crystal, space group, case, method, remark, substitutional energy [eV]
Mg4STe3, Pmn21, "O substituting for S, 1 in 4", LDA, doubtful: it includes the strain energy of another functional's geometry, -2.1